* F2 Fr2 H2 Ni1 [Fmmm]: DD-r2SCANH theoretical band gap 5.30 eV